Relaxed structures from a DFT study of the etch step *Zn + *OH + HCl(g) + H2O(g) → *Zn-Cl + H2O(g) + H2O(g) (HCl turning OH into H2O, with H2O as the proton's relay, with its Cl going to Zn) on amorphous InGaZnO4 with 6.9 OH per nm²

They can include metastable forms and reference structures, such as a clean host or a free molecule. Learned potentials proposed many of the starting structures, and made any amorphous part.

A slab (ClGa12H17In12O56Zn12), relaxed in r2SCAN+rVV10 with the first 49 atoms held:
110
Lattice="10.829 0 0 0.3179 10.7511 0 0 0 27.5" pbc="T T F"
H 6.159 1.301 6.038
H 9.985 6.903 6
O 6.706 1.677 6.732
H 1.831 8.44 6.737
O 10.09 6.826 6.95
O 8.868 9.608 7.05
H 6.772 5.285 7.134
O 2.513 8.651 7.381
H 3.297 10.146 7.561
Zn 3.717 7.121 7.902
Zn 6.086 3.032 8.03
O 6.423 4.947 7.963
O 2.601 5.678 8.016
In 7.698 0.346 8.124
Zn 0.766 6.134 8.088
Ga 9.493 8.29 8.071
O 3.888 10.652 8.162
O 5.386 7.717 8.442
O 4.489 2.702 9.114
O 0.259 7.92 9.051
O 1.716 3.176 9.243
Zn 1.709 9.127 9.236
Ga 4.83 9.322 9.173
O 7.258 2.042 9.269
In 2.622 1.39 9.402
H 9.552 5.044 9.396
O 10.501 5.272 9.447
O 6.345 10.305 9.376
O 8.415 7.617 9.45
In 3.377 4.463 9.578
In 6.727 6.307 9.645
O 9.246 10.389 9.787
O 0.994 0.127 9.881
O 3.435 8.629 10.243
In 5.629 1.426 10.6
O 8.09 4.944 10.619
O 4.987 5.459 10.582
Ga 10.218 0.599 10.681
O 9.913 2.411 10.734
Zn 8.079 2.971 10.749
In 10.23 7.105 10.838
In 7.68 9.351 10.783
In 0.573 3.853 10.89
O 3.678 0.929 11.12
O 2.184 5.177 11.183
Zn 4.381 7.154 11.381
O 6.287 7.765 11.385
O 6.467 2.804 11.964
Zn 2.419 8.977 11.968
O 6.64 0.125 11.941
O 0.578 8.477 11.933
O 1.544 2.395 12.222
O 10.405 5.529 12.216
Zn 5.685 4.595 12.289
Ga 8.673 4.982 12.432
O 8.8 8.325 12.374
O 10.04 0.331 12.544
Ga 2.911 1.248 12.844
O 3.271 7.325 12.897
Ga 10.262 9.318 13.12
O 8.904 3.296 13.19
O 7.164 5.715 13.188
Ga 7.17 7.573 13.163
In 2.284 5.42 13.27
O 2.981 10.176 13.283
In 10.748 2.174 13.531
In 6.516 1.298 13.571
O 4.242 4.626 13.645
O 4.419 1.681 13.891
O 5.926 8.722 13.952
Zn 4.075 8.622 14.084
O 0.931 4.095 14.56
O 1.588 1.343 14.669
Ga 4.712 3.278 14.769
O 1.354 6.635 14.823
O 10.784 9.615 14.899
Zn 1.845 10.214 14.907
O 7.401 0.077 14.99
O 6.567 2.985 15.009
Ga 8.366 3.384 14.984
O 8.086 7.837 15.003
H 1.94 7.211 15.334
Ga 6.922 9.248 15.42
O 9.673 2.138 15.467
O 9.089 4.972 15.503
Ga 10.988 5.438 15.72
Zn 9.141 0.356 15.781
O 3.163 8.95 15.826
In 1.49 2.684 16.204
Ga 8.423 6.536 16.238
O 3.621 3.27 16.294
H 3.937 9.24 16.351
Zn 10.522 8.642 16.637
H 3.71 4.059 16.841
O 10.18 6.822 16.801
O 5.962 9.193 16.954
H 2.136 9.087 17.126
O 0.968 4.5 17.17
H 6.074 8.302 17.326
O 7.014 6.489 17.371
O 9.394 10.038 17.39
O 1.124 1.2 17.618
O 1.337 9.327 17.663
H 8.508 9.861 17.724
H 1.356 10.345 17.727
H 0.811 4.809 18.068
H 7.19 6.026 18.194
H 0.527 1.503 18.308
H 1.483 8.023 18.928
Cl 1.693 6.929 19.616

A slab (ClGa12H17In12O56Zn12), relaxed in r2SCAN+rVV10 with the first 49 atoms held:
110
Lattice="10.829 0 0 0.3179 10.7511 0 0 0 27.5" pbc="T T F"
H 6.159 1.301 6.038
H 9.985 6.903 6
O 6.706 1.677 6.732
H 1.831 8.44 6.737
O 10.09 6.826 6.95
O 8.868 9.608 7.05
H 6.772 5.285 7.134
O 2.513 8.651 7.381
H 3.297 10.146 7.561
Zn 3.717 7.121 7.902
Zn 6.086 3.032 8.03
O 6.423 4.947 7.963
O 2.601 5.678 8.016
In 7.698 0.346 8.124
Zn 0.766 6.134 8.088
Ga 9.493 8.29 8.071
O 3.888 10.652 8.162
O 5.386 7.717 8.442
O 4.489 2.702 9.114
O 0.259 7.92 9.051
O 1.716 3.176 9.243
Zn 1.709 9.127 9.236
Ga 4.83 9.322 9.173
O 7.258 2.042 9.269
In 2.622 1.39 9.402
H 9.552 5.044 9.396
O 10.501 5.272 9.447
O 6.345 10.305 9.376
O 8.415 7.617 9.45
In 3.377 4.463 9.578
In 6.727 6.307 9.645
O 9.246 10.389 9.787
O 0.994 0.127 9.881
O 3.435 8.629 10.243
In 5.629 1.426 10.6
O 8.09 4.944 10.619
O 4.987 5.459 10.582
Ga 10.218 0.599 10.681
O 9.913 2.411 10.734
Zn 8.079 2.971 10.749
In 10.23 7.105 10.838
In 7.68 9.351 10.783
In 0.573 3.853 10.89
O 3.678 0.929 11.12
O 2.184 5.177 11.183
Zn 4.381 7.154 11.381
O 6.287 7.765 11.385
O 6.467 2.804 11.964
Zn 2.419 8.977 11.968
O 0.569 8.497 11.892
O 6.571 0.072 11.963
O 1.544 2.355 12.11
O 10.395 5.534 12.213
Zn 5.677 4.583 12.286
Ga 8.677 4.965 12.443
O 8.772 8.328 12.418
O 9.973 0.345 12.52
Ga 2.899 1.197 12.863
O 3.293 7.316 12.904
Ga 7.139 7.542 13.107
Ga 10.272 9.344 13.072
O 8.901 3.278 13.193
O 7.176 5.71 13.206
In 2.301 5.426 13.278
O 3.044 10.108 13.33
In 10.76 2.181 13.438
In 6.54 1.274 13.574
O 4.263 4.609 13.653
O 4.448 1.656 13.886
Zn 4.09 8.61 14.139
O 5.985 8.494 14.203
O 1.637 1.344 14.455
O 0.973 4.068 14.505
Ga 4.748 3.251 14.76
O 10.816 9.63 14.826
O 1.328 6.577 14.853
O 7.489 0.023 14.956
O 6.604 2.922 15.02
Ga 8.407 3.312 15.011
O 8.371 7.828 15.242
Zn 1.899 10.302 15.168
H 1.86 7.273 15.295
O 9.763 2.088 15.426
O 9.121 4.902 15.503
Ga 7.116 9.172 15.488
Zn 9.248 0.312 15.741
O 2.897 8.682 15.732
Ga 0.197 5.33 15.754
In 1.537 2.59 16.082
Zn 10.249 8.356 16.113
O 3.647 3.21 16.277
Ga 8.435 6.353 16.406
H 3.285 8.722 16.61
H 3.764 3.95 16.883
O 10.241 6.672 16.907
O 1.471 0.694 16.967
O 0.912 4.252 17.202
O 6.652 9.147 17.255
O 9.557 9.876 17.325
O 6.99 6.11 17.418
H 6.183 9.938 17.538
H 6.626 6.975 17.65
H 8.644 9.672 17.601
H 1.105 0.549 17.849
H 0.237 4.092 17.882
H 10.264 10.609 18.489
Cl 9.166 3.036 18.773
H 9.778 1.823 18.974
O 10.446 0.469 19.132
H 10.336 0.114 20.019

A slab (ClGa12H17In12O56Zn12), relaxed in r2SCAN+rVV10 with the first 49 atoms held:
110
Lattice="10.829 0 0 0.3179 10.7511 0 0 0 27.5" pbc="T T F"
H 6.159 1.301 6.038
H 9.985 6.903 6
O 6.706 1.677 6.732
H 1.831 8.44 6.737
O 10.09 6.826 6.95
O 8.868 9.608 7.05
H 6.772 5.285 7.134
O 2.513 8.651 7.381
H 3.297 10.146 7.561
Zn 3.717 7.121 7.902
Zn 6.086 3.032 8.03
O 6.423 4.947 7.963
O 2.601 5.678 8.016
In 7.698 0.346 8.124
Zn 0.766 6.134 8.088
Ga 9.493 8.29 8.071
O 3.888 10.652 8.162
O 5.386 7.717 8.442
O 4.489 2.702 9.114
O 0.259 7.92 9.051
O 1.716 3.176 9.243
Zn 1.709 9.127 9.236
Ga 4.83 9.322 9.173
O 7.258 2.042 9.269
In 2.622 1.39 9.402
H 9.552 5.044 9.396
O 10.501 5.272 9.447
O 6.345 10.305 9.376
O 8.415 7.617 9.45
In 3.377 4.463 9.578
In 6.727 6.307 9.645
O 9.246 10.389 9.787
O 0.994 0.127 9.881
O 3.435 8.629 10.243
In 5.629 1.426 10.6
O 8.09 4.944 10.619
O 4.987 5.459 10.582
Ga 10.218 0.599 10.681
O 9.913 2.411 10.734
Zn 8.079 2.971 10.749
In 10.23 7.105 10.838
In 7.68 9.351 10.783
In 0.573 3.853 10.89
O 3.678 0.929 11.12
O 2.184 5.177 11.183
Zn 4.381 7.154 11.381
O 6.287 7.765 11.385
O 6.467 2.804 11.964
Zn 2.419 8.977 11.968
O 6.632 0.118 11.95
O 0.576 8.48 11.931
O 1.545 2.393 12.221
O 10.404 5.527 12.215
Zn 5.682 4.596 12.289
Ga 8.674 4.975 12.436
O 8.799 8.326 12.378
O 10.036 0.332 12.545
Ga 2.914 1.251 12.846
O 3.265 7.322 12.891
Ga 10.263 9.32 13.119
O 8.898 3.285 13.188
O 7.164 5.713 13.187
Ga 7.175 7.566 13.164
In 2.279 5.418 13.272
O 2.984 10.178 13.282
In 10.75 2.179 13.531
In 6.525 1.314 13.567
O 4.239 4.626 13.644
O 4.422 1.685 13.892
O 5.922 8.694 13.97
Zn 4.069 8.617 14.072
O 0.935 4.097 14.552
O 1.587 1.344 14.672
Ga 4.715 3.284 14.773
O 1.339 6.646 14.813
O 10.782 9.623 14.898
Zn 1.847 10.215 14.907
O 7.403 0.106 15.011
O 6.569 2.985 15.008
Ga 8.367 3.391 14.99
O 8.102 7.861 15.022
H 1.937 7.202 15.333
Ga 6.938 9.263 15.394
O 9.681 2.149 15.473
O 9.088 4.994 15.452
Ga 10.972 5.444 15.707
Zn 9.165 0.361 15.776
O 3.145 8.919 15.809
In 1.488 2.693 16.204
O 3.629 3.25 16.299
Ga 8.389 6.516 16.254
H 3.925 9.186 16.335
Zn 10.525 8.62 16.62
O 10.158 6.813 16.798
H 3.774 3.989 16.902
O 5.894 9.204 16.897
H 2.132 9.071 17.118
O 0.945 4.501 17.16
O 7.007 6.225 17.353
H 5.966 10.001 17.43
O 9.436 10.045 17.389
H 6.48 7.025 17.467
O 1.167 1.196 17.617
O 1.335 9.317 17.654
H 1.358 10.333 17.716
H 8.59 9.855 17.8
H 0.746 4.791 18.056
H 0.634 1.506 18.356
H 1.505 7.997 18.925
Cl 1.774 6.905 19.589

A slab (ClGa12H13In12O54Zn12), relaxed in r2SCAN+rVV10 with the first 49 atoms held:
104
Lattice="10.829 0 0 0.3179 10.7511 0 0 0 27.5" pbc="T T F"
H 6.159 1.301 6.038
H 9.985 6.903 6
O 6.706 1.677 6.732
H 1.831 8.44 6.737
O 10.09 6.826 6.95
O 8.868 9.608 7.05
H 6.772 5.285 7.134
O 2.513 8.651 7.381
H 3.297 10.146 7.561
Zn 3.717 7.121 7.902
Zn 6.086 3.032 8.03
O 6.423 4.947 7.963
O 2.601 5.678 8.016
In 7.698 0.346 8.124
Zn 0.766 6.134 8.088
Ga 9.493 8.29 8.071
O 3.888 10.652 8.162
O 5.386 7.717 8.442
O 4.489 2.702 9.114
O 0.259 7.92 9.051
O 1.716 3.176 9.243
Zn 1.709 9.127 9.236
Ga 4.83 9.322 9.173
O 7.258 2.042 9.269
In 2.622 1.39 9.402
H 9.552 5.044 9.396
O 10.501 5.272 9.447
O 6.345 10.305 9.376
O 8.415 7.617 9.45
In 3.377 4.463 9.578
In 6.727 6.307 9.645
O 9.246 10.389 9.787
O 0.994 0.127 9.881
O 3.435 8.629 10.243
In 5.629 1.426 10.6
O 8.09 4.944 10.619
O 4.987 5.459 10.582
Ga 10.218 0.599 10.681
O 9.913 2.411 10.734
Zn 8.079 2.971 10.749
In 10.23 7.105 10.838
In 7.68 9.351 10.783
In 0.573 3.853 10.89
O 3.678 0.929 11.12
O 2.184 5.177 11.183
Zn 4.381 7.154 11.381
O 6.287 7.765 11.385
O 6.467 2.804 11.964
Zn 2.419 8.977 11.968
O 0.576 8.498 11.883
O 6.574 0.075 11.96
O 1.54 2.355 12.11
O 10.399 5.53 12.209
Zn 5.679 4.583 12.289
Ga 8.676 4.975 12.436
O 8.791 8.325 12.401
O 9.986 0.339 12.523
Ga 2.896 1.204 12.863
O 3.306 7.325 12.916
Ga 7.165 7.557 13.115
Ga 10.287 9.333 13.082
O 8.898 3.278 13.168
O 7.179 5.72 13.204
In 2.299 5.427 13.266
In 10.753 2.178 13.435
O 3.012 10.108 13.359
In 6.536 1.261 13.581
O 4.25 4.602 13.647
O 4.447 1.647 13.879
Zn 4.142 8.652 14.08
O 6.023 8.558 14.166
O 1.656 1.378 14.461
O 0.961 4.077 14.506
O 1.216 6.624 14.734
Ga 4.727 3.243 14.757
O 10.831 9.622 14.829
O 7.493 0.042 14.978
O 6.587 2.932 15.008
Ga 8.383 3.33 14.971
H 1.772 7.238 15.241
O 8.374 7.856 15.213
Zn 1.846 10.345 15.174
O 9.745 2.126 15.428
O 9.097 4.92 15.462
Ga 7.114 9.191 15.521
Ga 10.979 5.364 15.697
Zn 9.244 0.343 15.774
In 1.492 2.621 16.088
Zn 10.226 8.411 16.2
Cl 3.159 8.688 16.209
O 3.616 3.199 16.269
Ga 8.408 6.38 16.364
H 3.741 3.938 16.875
O 10.214 6.673 16.889
O 1.284 0.744 16.976
O 0.946 4.351 17.153
O 6.636 9.053 17.263
O 9.727 9.957 17.328
O 6.965 6.077 17.357
H 5.812 9.494 17.487
H 6.578 6.94 17.567
H 0.65 0.528 17.668
H 8.911 9.829 17.829
H 0.486 4.429 17.993

A slab (ClGa12H13In12O54Zn12), relaxed in r2SCAN+rVV10 with the first 49 atoms held:
104
Lattice="10.829 0 0 0.3179 10.7511 0 0 0 27.5" pbc="T T F"
H 6.159 1.301 6.038
H 9.985 6.903 6
O 6.706 1.677 6.732
H 1.831 8.44 6.737
O 10.09 6.826 6.95
O 8.868 9.608 7.05
H 6.772 5.285 7.134
O 2.513 8.651 7.381
H 3.297 10.146 7.561
Zn 3.717 7.121 7.902
Zn 6.086 3.032 8.03
O 6.423 4.947 7.963
O 2.601 5.678 8.016
In 7.698 0.346 8.124
Zn 0.766 6.134 8.088
Ga 9.493 8.29 8.071
O 3.888 10.652 8.162
O 5.386 7.717 8.442
O 4.489 2.702 9.114
O 0.259 7.92 9.051
O 1.716 3.176 9.243
Zn 1.709 9.127 9.236
Ga 4.83 9.322 9.173
O 7.258 2.042 9.269
In 2.622 1.39 9.402
H 9.552 5.044 9.396
O 10.501 5.272 9.447
O 6.345 10.305 9.376
O 8.415 7.617 9.45
In 3.377 4.463 9.578
In 6.727 6.307 9.645
O 9.246 10.389 9.787
O 0.994 0.127 9.881
O 3.435 8.629 10.243
In 5.629 1.426 10.6
O 8.09 4.944 10.619
O 4.987 5.459 10.582
Ga 10.218 0.599 10.681
O 9.913 2.411 10.734
Zn 8.079 2.971 10.749
In 10.23 7.105 10.838
In 7.68 9.351 10.783
In 0.573 3.853 10.89
O 3.678 0.929 11.12
O 2.184 5.177 11.183
Zn 4.381 7.154 11.381
O 6.287 7.765 11.385
O 6.467 2.804 11.964
Zn 2.419 8.977 11.968
O 6.608 0.113 11.947
O 0.573 8.478 11.93
O 10.403 5.52 12.203
O 1.514 2.345 12.276
Zn 5.69 4.605 12.277
Ga 8.675 4.975 12.434
O 8.793 8.311 12.358
O 9.993 0.308 12.527
Ga 2.914 1.212 12.829
O 3.283 7.36 12.876
Ga 10.25 9.293 13.133
O 8.9 3.291 13.208
In 2.285 5.489 13.248
O 7.159 5.703 13.18
Ga 7.17 7.561 13.168
O 2.895 10.195 13.346
In 10.686 2.088 13.531
In 6.51 1.313 13.564
O 4.235 4.65 13.627
O 4.393 1.703 13.898
O 5.929 8.719 13.986
Zn 4.082 8.665 14.091
O 0.929 4.174 14.485
Ga 4.743 3.316 14.739
O 1.498 1.313 14.815
O 1.323 6.663 14.761
O 10.68 9.623 14.899
O 7.366 0.123 15
O 6.572 3.007 15.003
Ga 8.374 3.412 15.008
O 8.103 7.818 14.971
Zn 1.775 10.164 15.107
H 1.867 7.357 15.206
Ga 6.99 9.245 15.401
O 9.65 2.132 15.492
O 9.111 5.008 15.499
O 2.913 8.592 15.622
Ga 10.969 5.529 15.667
Zn 9.108 0.338 15.836
In 1.552 2.878 16.009
O 3.655 3.304 16.292
Ga 8.43 6.563 16.279
H 3.237 8.672 16.524
O 10.213 6.884 16.791
Zn 10.579 8.726 16.757
H 3.837 4.019 16.913
O 6.329 9.071 17.091
O 0.914 4.462 17.172
O 7.089 6.239 17.412
H 5.954 9.883 17.444
O 9.182 9.937 17.371
H 6.616 7.064 17.59
H 8.285 9.637 17.574
Cl 1.359 10.24 17.594
H 0.345 4.402 17.946

A slab (ClGa12H13In12O54Zn12), relaxed in r2SCAN+rVV10 with the first 49 atoms held:
104
Lattice="10.829 0 0 0.3179 10.7511 0 0 0 27.5" pbc="T T F"
H 6.159 1.301 6.038
H 9.985 6.903 6
O 6.706 1.677 6.732
H 1.831 8.44 6.737
O 10.09 6.826 6.95
O 8.868 9.608 7.05
H 6.772 5.285 7.134
O 2.513 8.651 7.381
H 3.297 10.146 7.561
Zn 3.717 7.121 7.902
Zn 6.086 3.032 8.03
O 6.423 4.947 7.963
O 2.601 5.678 8.016
In 7.698 0.346 8.124
Zn 0.766 6.134 8.088
Ga 9.493 8.29 8.071
O 3.888 10.652 8.162
O 5.386 7.717 8.442
O 4.489 2.702 9.114
O 0.259 7.92 9.051
O 1.716 3.176 9.243
Zn 1.709 9.127 9.236
Ga 4.83 9.322 9.173
O 7.258 2.042 9.269
In 2.622 1.39 9.402
H 9.552 5.044 9.396
O 10.501 5.272 9.447
O 6.345 10.305 9.376
O 8.415 7.617 9.45
In 3.377 4.463 9.578
In 6.727 6.307 9.645
O 9.246 10.389 9.787
O 0.994 0.127 9.881
O 3.435 8.629 10.243
In 5.629 1.426 10.6
O 8.09 4.944 10.619
O 4.987 5.459 10.582
Ga 10.218 0.599 10.681
O 9.913 2.411 10.734
Zn 8.079 2.971 10.749
In 10.23 7.105 10.838
In 7.68 9.351 10.783
In 0.573 3.853 10.89
O 3.678 0.929 11.12
O 2.184 5.177 11.183
Zn 4.381 7.154 11.381
O 6.287 7.765 11.385
O 6.467 2.804 11.964
Zn 2.419 8.977 11.968
O 0.566 8.502 11.889
O 6.582 0.076 11.967
O 1.537 2.359 12.12
O 10.403 5.54 12.215
Zn 5.679 4.579 12.284
Ga 8.68 4.98 12.435
O 8.772 8.323 12.43
O 9.967 0.345 12.524
Ga 2.889 1.193 12.861
O 3.289 7.319 12.9
Ga 7.126 7.548 13.095
Ga 10.274 9.342 13.076
O 8.912 3.295 13.178
O 7.184 5.717 13.211
In 2.294 5.439 13.276
O 3.034 10.112 13.328
In 10.755 2.179 13.449
In 6.511 1.243 13.599
O 4.258 4.622 13.647
O 4.432 1.664 13.882
O 5.985 8.494 14.169
Zn 4.086 8.61 14.151
O 1.625 1.339 14.464
O 0.976 4.069 14.527
Ga 4.743 3.261 14.748
O 1.285 6.61 14.826
O 10.791 9.637 14.839
O 7.417 0.006 15.04
O 6.596 2.925 14.999
Ga 8.39 3.335 14.979
Zn 1.904 10.303 15.201
H 1.845 7.265 15.295
O 9.724 2.095 15.422
O 8.356 7.885 15.361
O 9.107 4.91 15.517
Ga 7.01 9.155 15.562
Zn 9.202 0.307 15.71
Ga 0.182 5.34 15.742
O 2.908 8.689 15.74
In 1.56 2.588 16.087
Zn 10.253 8.349 16.132
O 3.655 3.217 16.273
Ga 8.422 6.362 16.446
H 3.412 8.781 16.558
H 3.77 3.959 16.876
O 10.242 6.655 16.924
O 1.513 0.708 17.012
O 5.971 8.978 17.037
O 0.956 4.284 17.179
O 6.965 6.065 17.424
H 6.49 6.904 17.526
H 0.874 0.502 17.702
H 6.199 9.593 17.74
Cl 9.677 10.022 17.759
H 0.49 4.324 18.019
